Simulation summary

crystal  symmetry  functional  remark  onset of direct absorption at 1 per μm [eV]  calculated onset above band gap [eV]  onset of direct absorption at 10 per μm [eV]  direct absorption at 589 nm [per μm]  efficiency of an ideal solar cell 0.5 μm thick by direct absorption [%]
tetragonal SrMg30FeO32  P4/mmm, No. 123  r2SCAN+U shifted to the HSE06 gap  -  5.69  2.13  6.25  0.00  0.0
rhombohedral CsPaF6  R-3, No. 148  r2SCAN shifted to the HSE06 gap  -  6.98  0.25  7.88  0.00  0.0
rhombohedral LiBa3OsO6  R-3c, No. 167  r2SCAN shifted to the HSE06 gap  -  2.76  0.00  2.87  0.00  5.2
Ba3TiNb4O15  P4bm  r2SCAN shifted to the HSE06 gap  -  4.47  0.64  4.71  0.00  0.0
orthorhombic MgZrO3  Pnma, No. 62  r2SCAN shifted to the HSE06 gap  -  5.82  0.17  6.09  0.00  0.0
TlPTeO5  P-1  r2SCAN shifted to the HSE06 gap  -  4.85  0.20  5.19  0.00  0.0
trigonal LaCeO2S  P3m1, No. 156  r2SCAN shifted to the HSE06 gap  -  2.75  0.07  2.84  0.00  7.0
triclinic C18H14N4O2  P-1, No. 2  r2SCAN+rVV10 shifted to the HSE06 gap  -  3.51  0.16  3.54  0.00  1.2
monoclinic C8H8Cu2N8  P2_1/c, No. 14  r2SCAN+rVV10 shifted to the HSE06 gap  -  4.36  0.27  4.79  0.00  0.0
orthorhombic Pb2(CO3)F2  Pbcn, No. 60  r2SCAN shifted to the HSE06 gap  -  5.18  0.27  5.64  0.00  0.0
KTmCl4  C2/c  r2SCAN+rVV10 shifted to the HSE06 gap  4f levels left out  6.67  0.18  6.86  0.00  0.0
triclinic C18H26MgN8O10S2  P-1, No. 2  r2SCAN+rVV10 shifted to the HSE06 gap  -  4.50  0.06  4.52  0.00  0.0
trigonal Cs2GdYO4  P-3m1, No. 164  r2SCAN shifted to the HSE06 gap  -  4.54  0.34  5.65  0.00  0.0
triclinic C6H2ClLi2N9  P1, No. 1  r2SCAN+rVV10 shifted to the HSE06 gap  -  3.85  0.02  3.92  0.00  0.2
monoclinic SrAg2PdF6  P2_1/c, No. 14  r2SCAN shifted to the HSE06 gap  -  3.22  0.09  3.33  0.00  2.6
monoclinic C8H18N4O4  P2_1/c, No. 14  r2SCAN+rVV10 shifted to the HSE06 gap  -  4.69  0.11  5.42  0.00  0.0
Gd4Zr3O12  P-1  r2SCAN shifted to the HSE06 gap  -  5.92  0.17  6.25  0.00  0.0
trigonal KCaNpCl6  P-31c, No. 163  r2SCAN+rVV10 shifted to the HSE06 gap  -  4.92  1.09  5.24  0.00  0.0
rhombohedral Tl2BaMo2O8  R-3m, No. 166  r2SCAN shifted to the HSE06 gap  -  4.71  0.05  4.84  0.00  0.0
monoclinic ZrSn(PO4)2  C2/m, No. 12  r2SCAN shifted to the HSE06 gap  -  5.11  0.17  5.20  0.00  0.0
PrMoO4Br  P-1  r2SCAN shifted to the HSE06 gap  4f levels left out  4.03  0.88  4.63  0.00  0.4
Bi2Ga4O9  Pbam  r2SCAN shifted to the HSE06 gap  -  4.51  0.26  5.06  0.00  0.0
monoclinic Sr2GaTaO6  C2/m, No. 12  r2SCAN shifted to the HSE06 gap  -  5.89  0.20  6.26  0.00  0.0
monoclinic Ac(CN2)I  P2_1/m, No. 11  r2SCAN shifted to the HSE06 gap  -  4.50  0.73  4.93  0.00  0.0
monoclinic RbAgSrCl4  P2_1/m, No. 11  r2SCAN+rVV10 shifted to the HSE06 gap  -  4.99  0.34  6.33  0.00  0.0
trigonal CsKPaCl6  P-31c, No. 163  r2SCAN+rVV10 shifted to the HSE06 gap  -  4.80  1.36  5.03  0.00  0.1
Rb4PmAc3O8  R-3m  r2SCAN shifted to the HSE06 gap  4f levels left out  4.55  0.26  5.15  0.00  0.0
triclinic C12H16F6N2O4V2  P-1, No. 2  r2SCAN+rVV10 shifted to the HSE06 gap  -  2.99  0.04  4.80  0.00  0.8
tetragonal Sr2CrO3Cl  P4/nmm, No. 129  r2SCAN+U shifted to the HSE06 gap  -  4.08  0.22  4.81  0.00  0.0
monoclinic CoNb2O6  C2/m, No. 12  r2SCAN+U shifted to the HSE06 gap  -  4.37  0.21  4.97  0.00  0.0
rhombohedral KLiAl2Cl8  R-3, No. 148  r2SCAN+rVV10 shifted to the HSE06 gap  -  7.07  0.12  7.83  0.00  0.0
hexagonal LiAt  P6_3mc, No. 186  r2SCAN+rVV10 shifted to the HSE06 gap  -  4.13  0.02  4.97  0.00  0.0